{"compound": "amorphous InGaZnO_x (In/Ga/Zn molar ratio 3/2/1)", "system": "O atom (bonded to 2 In and 1 Ga; 3.18 Å from the defect) at an O vacancy (charge +2; the missing O was bonded to 2 In and 1 Ga; nearest metals In at 2.2 Å, Ga at 2.3 Å, In at 2.6 Å, In at 3.0 Å and Ga at 3.4 Å)", "method": "r²SCAN", "remark": "not checked against measurements; a learned potential made the glass; without the cell's charged background, about 0.2 eV higher per unit of positive charge; with the core hole its sign may differ", "initial-state O 1s core-level binding energy shift relative to the O average in the defect-free film [eV]": 0.22, "initial-state oxygen 1s core-electron binding energy minus that of the same atom without the defect [eV]": 0.11}
{"compound": "In-Ga-O in the amorphous phase (In:Ga at. ratio 1:2)", "system": "O atom (bonded to 3 Ga; 3.58 Å from the defect) at an O vacancy holding one H (charge -1; as H on metal; the missing O was bonded to 4 Ga; nearest metals Ga at 1.7 Å, Ga at 2.0 Å, Ga at 2.2 Å, Ga at 2.2 Å and Ga at 3.3 Å)", "method": "r²SCAN", "remark": "not checked against measurements; a learned potential made the glass; it may ionize in a larger cell; metals trap two of the electrons, and in HSE06 such forms are almost never as stable as charge +1; without the cell's charged background, about 0.2 eV higher per unit of positive charge; with the core hole its sign may differ", "initial-state O 1s core-level binding energy shift relative to the O average in the defect-free film [eV]": 0.59, "initial-state oxygen 1s core-electron binding energy minus that of the same atom without the defect [eV]": 0.10}
{"compound": "amorphous In2O3", "system": "O atom (bonded to 3 In; 3.30 Å from the defect) at an O vacancy (charge +2; the missing O was bonded to 4 In; nearest metals In at 2.2 Å, In at 2.5 Å, In at 2.9 Å, In at 3.0 Å and In at 3.6 Å)", "method": "r²SCAN", "remark": "not checked against measurements; a learned potential made the glass; without the cell's charged background, about 0.2 eV higher per unit of positive charge; with the core hole its sign may differ", "initial-state O 1s core-level binding energy shift relative to the O average in the defect-free film [eV]": -0.40, "initial-state oxygen 1s core-electron binding energy minus that of the same atom without the defect [eV]": 0.09}
{"compound": "In-Ga-O in the amorphous phase (In:Ga at. ratio 3:1)", "system": "O atom (bonded to 2 In and 1 Ga; 2.69 Å from the defect) at an O vacancy holding one H (charge -1; as H on metal; the missing O was bonded to 3 In and 1 Ga; nearest metals Ga at 1.6 Å, In at 2.3 Å, In at 2.6 Å, In at 3.0 Å and In at 3.6 Å)", "method": "r²SCAN", "remark": "not checked against measurements; a learned potential made the glass; it may ionize in a larger cell; metals trap two of the electrons, and in HSE06 such forms are almost never as stable as charge +1; without the cell's charged background, about 0.2 eV higher per unit of positive charge; with the core hole its sign may differ", "initial-state O 1s core-level binding energy shift relative to the O average in the defect-free film [eV]": -0.16, "initial-state oxygen 1s core-electron binding energy minus that of the same atom without the defect [eV]": 0.20}
{"compound": "amorphous InGaZnO_x (In/Ga/Zn molar ratio 4/1/1)", "system": "O atom (bonded to 4 In; 2.74 Å from the defect) at an O vacancy holding one H (charge -1; as H on metal; the missing O was bonded to 3 In and 1 Ga; nearest metals In at 1.6 Å, In at 1.7 Å, In at 2.5 Å, In at 3.3 Å and In at 3.4 Å)", "method": "r²SCAN", "remark": "not checked against measurements; a learned potential made the glass; it may ionize in a larger cell; metals trap two of the electrons, and in HSE06 such forms are almost never as stable as charge +1; without the cell's charged background, about 0.2 eV higher per unit of positive charge; with the core hole its sign may differ", "initial-state O 1s core-level binding energy shift relative to the O average in the defect-free film [eV]": 0.21, "initial-state oxygen 1s core-electron binding energy minus that of the same atom without the defect [eV]": 0.39}
{"compound": "amorphous InGaZnO_x (In/Ga/Zn molar ratio 10/1/1)", "system": "O atom (bonded to 3 In and 1 Ga; to 3 In without the defect; 3.56 Å from the defect) at interstitial H (charge -1; as a hydroxyl; nearest metals In at 2.4 Å, In at 2.5 Å, In at 2.6 Å, In at 2.7 Å and In at 2.9 Å)", "method": "r²SCAN", "remark": "not checked against measurements; a learned potential made the glass; the structure isn't a minimum in HSE06; it may ionize in a larger cell; metals trap two of the electrons, and in HSE06 such forms are almost never as stable as charge +1; includes a lasting rearrangement of the glass; without the cell's charged background, about 0.2 eV higher per unit of positive charge; with the core hole its sign may differ", "initial-state O 1s core-level binding energy shift relative to the O average in the defect-free film [eV]": 0.04, "initial-state oxygen 1s core-electron binding energy minus that of the same atom without the defect [eV]": 0.08}
{"compound": "InGaZnO4 (amorphous, low density, 4.75 g/cm³)", "system": "O atom (bonded to 1 In, 1 Ga and 1 Zn; 2.78 Å from the defect) at an O vacancy (charge +2; the missing O was bonded to 1 In, 1 Ga and 1 Zn; nearest metals Zn at 1.9 Å, In at 2.2 Å, Ga at 2.5 Å, Ga at 3.2 Å and Ga at 3.3 Å)", "method": "r²SCAN", "remark": "not checked against measurements; a learned potential made the glass; without the cell's charged background, about 0.2 eV higher per unit of positive charge; with the core hole its sign may differ", "initial-state O 1s core-level binding energy shift relative to the O average in the defect-free film [eV]": 0.24, "initial-state oxygen 1s core-electron binding energy minus that of the same atom without the defect [eV]": 0.84}
{"compound": "amorphous InGaZnO_x (In/Ga/Zn molar ratio 1/1/4)", "system": "O atom (bonded to 2 In and 2 Zn; 3.09 Å from the defect) at interstitial H (charge -1; as a hydroxyl; nearest metals Zn at 2.3 Å, In at 2.6 Å, Ga at 2.7 Å, In at 2.8 Å and Ga at 2.8 Å)", "method": "r²SCAN", "remark": "not checked against measurements; a learned potential made the glass; it may ionize in a larger cell; metals trap two of the electrons, and in HSE06 such forms are almost never as stable as charge +1; without the cell's charged background, about 0.2 eV higher per unit of positive charge; with the core hole its sign may differ", "initial-state O 1s core-level binding energy shift relative to the O average in the defect-free film [eV]": 0.56, "initial-state oxygen 1s core-electron binding energy minus that of the same atom without the defect [eV]": 0.11}